Simulation summary

r2SCAN on HSE06 geometries predicts that a pair made of a Cl dopant on an O site and a Ta dopant on a Zr site in monoclinic zirconia (charge 0, spin 1, on the O site with 3 Zr at a mean 2.09 Å, about C1 symmetry, nucleus: Cl with 1 Ta at 2.36 Å, 2 Zr at 2.44 to 2.61 Å and 3 O at 2.65 to 2.71 Å, part of the defect, 2.36 Å from the atom with the most spin) (remark: the isotropic part lacks core polarization; in a test radical the isotropic part was over 25% off the all-electron value) has an isotropic hyperfine parameter A_iso of chlorine-35 of -1.37 MHz and a ³⁵Cl dipolar hyperfine constant T (A∥ = a_iso + 2T) of -0.70 MHz.